Calculated properties

rVV10 predicts that C44H34N2O6 (space group P-1) has a heat of formation of -0.23 eV atom⁻¹.

r²SCAN predicts that HfTa2Se4 (space group C2/m, No. 12) has a D(E) averaged from about 0.2 eV below to about 0.2 eV above EF of 0.464 states/eV per atom.

r²SCAN gives W5S8 (space group C2/m, No. 12) a D(E) averaged from about 0.4 eV below to about 0.4 eV above EF of 0.476 states/eV per atom.

PET-OMat-S (machine-learned potential) predicts that Mn3Co2Ni7 (space group Pmmm, No. 47) (uniaxial strain ε = -2.25% along [100]) has a strain energy of 1.979 meV per atom and a longitudinal stress in uniaxial tension (+) or compression (−) of -2.435 GPa.

HSE gives lanthanum iron oxide (space group Imma, No. 74) (remark: doubtful) a calculated energy band gap of 1.80 eV.

HSE predicts that Ca4Au3Sb (space group I4/mmm, No. 139) has a heat of formation of -0.81 eV atom⁻¹.

r²SCAN+rVV10 predicts that IrNiCu2 (space group C2/m, No. 12) (+1% (100) biaxial strain) has a D(E) averaged from about 0.2 eV below to about 0.2 eV above EF of 0.945 states/eV per atom and an average band velocity magnitude at EF of 2.927 10⁵ m/s.

HSE gives AgGaSnSe4 (space group Imma, No. 74) (remark: doubtful) a calculated minimum direct band gap of 0.770 eV.

LAK predicts that Ru4Pt (space group Immm, No. 71) has a D(E) averaged from about 0.2 eV below to about 0.2 eV above EF of 0.800 states/eV per atom.

r²SCAN+D3(BJ) predicts that WReS2Se2 (space group P3m1, No. 156) has a D(E) averaged from about 0.2 eV below to about 0.2 eV above EF of 0.612 states/eV per atom.

r²SCAN+D3(BJ) predicts that C7H10N2O2 (space group P-1, No. 2) has a lowest zone-centre optic mode frequency (negative when imaginary) of 55.06 cm-1.

HSE predicts that Zn3InAlS6 (space group R3) has a mean atomic volume of 21.8 Å3/atom.